crystal  symmetry  functional  alloy formation enthalpy from the C2/c parent compounds Ba3Al2GeSi and Ba3Ga2GeSi [meV per atom]
Ba6AlGa3Ge2Si2  P1  MACE-MPA-0 (machine-learned potential)  -0.708